First-principles data

With DFT-r2SCAN, we obtain for ScGaTeO₆ (No. 163) an energy separation between the two highest valence bands of 0.00 eV.

With r²SCAN+rVV10, we obtain for SrCa₂SnBr₈ (No. 10) an energy separation between the two highest valence bands of 1.06 eV.

With DFT-r2SCAN, we obtain for Tl₂AgF₇ (No. 65) an energy separation between the two highest valence bands of 0.00 eV.

With r²SCAN+rVV10, we obtain for (NH₄)₄HgBr₆ (No. 128) an energy separation between the two highest valence bands of 0.00 eV.